Simulation summary

FeSi-type PtGa by DFT (r2SCAN) -> density 14.75 g/cm³, mean distance to the nearest neighbour 2.602 Å, lattice constant a 4.922 Å, mean distance from the Ga site to its 7 nearest neighbours 2.635 Å [measured: a = 4.91 Å (FeSi type, X-ray diffraction)]
In2Sc3Al3N8 (Pm) by PET-OMat-S (machine-learned potential) (remark: without LO-TO splitting) -> highest zone-center phonon frequency 714 cm⁻¹
hexagonal Cu₆ZnGe (P-6m2), -1% uniaxial strain along [0001] by PET-OMAD-S (machine-learned potential) -> volume 11.9 Å³ per atom
ZrSe₂, 2D slab, +6% uniaxial strain in its plane, at right angles to a shortest lattice vector, other dimensions held by PET-MAD-S 1.6+D3(BJ) (machine-learned potential) (remark: without LO-TO splitting) -> highest zone-center phonon frequency 240 cm⁻¹
orthorhombic ordered W₀.₅Mo₀.₅ (Cmmm) by DFT (LDA) -> lattice constant a 3.129 Å, lattice constant b 4.420 Å, lattice constant c 4.432 Å, density 15.16 g/cm³, mean distance to the nearest neighbour 2.708 Å, shortest distance from Mo to its first shell of neighbours 2.708 Å
RuRh2Co3 (P3m1) by LAK -> density of states within about 0.2 eV of the Fermi level 0.930 states/eV per atom, spin polarisation near the Fermi level -15.39 %, largest spin moment on one atom 2.085 μB
Ca2TlTaO6 (P4/mmm) by SevenNet-0 (machine-learned potential) -> volume 14.3 Å³ per atom
monoclinic AgSe (C2/c) by PW91 (remark: doubtful: it relaxed to a cell whose proportions differ from the given one's by over 8%) -> formation energy -0.02 eV per atom
monoclinic Li₂Ni₃AlO₆ (C2) by PBE+U -> lattice constant a 5.070 Å, lattice constant b 8.695 Å, lattice constant c 9.701 Å, β of the conventional cell 99.60 °
TaZr2C2N (P3m1), on the lattice of HfZr2C2N by PW91 -> calculated band gap 0.00 eV
rhombohedral HgGaSn₂O₆ (R3), +3% biaxial strain in the (0001) plane by CHGNet 0.3.0 (machine-learned potential) -> volume 13.1 Å³ per atom
orthorhombic HfSn₃O₈ (Pmmm), at 4.5 GPa by DFT (r2SCAN) -> mean electron effective mass 0.23 electron masses
AlInSb2 (P3m1) by MACE-MPA-0 (machine-learned potential) -> formation energy 0.02 eV per atom
rhombohedral SrGeO₃ (R32), at 15 GPa by rigid-ion Morse (force field) (remark: without LO-TO splitting) -> highest zone-center phonon frequency 931 cm⁻¹
orthorhombic CoPdF₄ (Cmmm) by DFT-PBE (remark: doubtful) -> density of states within about 0.2 eV of the Fermi level 1.168 states/eV per atom, spin polarisation near the Fermi level -55.48 %
CuPt-ordered InGaAs2 (R3m), +2% biaxial strain in the (0001) plane by MACE-MPA-0 (machine-learned potential) -> lowest optical phonon at the zone centre (negative if imaginary) 51.38 cm⁻¹
tetragonal BaO₂, -0.8% biaxial strain in the (100) plane by DFT-PBEsol -> static dielectric constant 15.4 [measured: unstrained BaO2 (C11, I4/mmm): static permittivity 10.7 (at 2 MHz)]
willemite-II Si3N4 (I-43d) by GLLB-SC -> calculated band gap 7.01 eV [measured: Si3N4 (amorphous): band gap 5.0 eV (approximate value)]
orthorhombic WMo₆ (Fmmm) by LAK -> volume 16.4 Å³ per atom
YScInN3 (P3m1), -1.6% biaxial strain in the (11-20) plane by DFT-PBEsol -> energy relative to the unstrained cell 8.518 meV/atom, mean in-plane stress, positive in tension -6.535 GPa
trigonal ordered Si₀.₅Ge₀.₅ (P3m1), -1% uniaxial strain along [1-100] by Tersoff (force field) -> energy relative to the unstrained cell 0.977 meV/atom, uniaxial stress, positive in tension -1.467 GPa
cubic NiSi₂ (Fm-3m), -0.75% uniaxial strain along [110] by DFT-PBE (remark: without LO-TO splitting) -> highest zone-center phonon frequency 320 cm⁻¹
orthorhombic Cd₃Mg₄O₇ (Imm2) by DFT (r2SCAN) -> volume 13.6 Å³ per atom
Na2Y2Mn3O10 (I4/mmm) by PBE+U -> lattice constant a 3.739 Å, lattice constant c 27.93 Å
trigonal InB₂N₂P (P3m1) by DFT (LDA) -> mean electron effective mass 0.27 electron masses
tetragonal ordered Ba₀.₅Sr₀.₅ZrO₃ (P4/mmm), +0.8% uniaxial strain along [001] by DFT-PBEsol -> energy relative to the unstrained cell 0.781 meV/atom, uniaxial stress, positive in tension 2.319 GPa
hexagonal ordered Ta₀.₅Nb₀.₅Co₂ (P-6m2), +0.8% biaxial strain in the (0001) plane by PET-OMat-S (machine-learned potential) -> energy relative to the unstrained cell 2.063 meV/atom, mean in-plane stress, positive in tension 3.197 GPa
rhombohedral ZrSi₆C₅Ge₂ (R3m) by PET-OMAD-S (machine-learned potential) -> elastic constant C11 167.9 GPa, elastic constant C12 103.7 GPa, elastic constant C13 45.49 GPa, elastic constant C33 174.0 GPa, elastic constant C44 -126.7 GPa
Cd2SnMgO4 (Pmm2), +1.6% biaxial strain in the (001) plane by PBE0@PBE -> calculated smallest direct gap 3.251 eV
monoclinic GeSi₂O₆ (C2), +1.2% biaxial strain in the (010) plane by rigid-ion Morse (force field) -> energy relative to the unstrained cell 1.026 meV/atom, mean in-plane stress, positive in tension 0.991 GPa
cubic InPb (Pm-3m) by PET-OMat-S (machine-learned potential) -> volume 30.0 Å³ per atom
tetragonal Pb₃Si₂C (I-4m2) by DFT-PBE -> density of states within about 0.2 eV of the Fermi level 0.200 states/eV per atom, shear modulus (Hill average) 27.25 GPa, Young's modulus (Hill average) 69.12 GPa, elastic constant C11 86.57 GPa, elastic constant C12 26.91 GPa, elastic constant C13 36.18 GPa